First-principles data

We ran r2SCAN on LaMg3P3 (No. 194) and found that its E_form is -1.09 eV per atom.
We ran r2SCAN on Rb2RaH4 (I-42d) and found that its E_form is -0.35 eV per atom.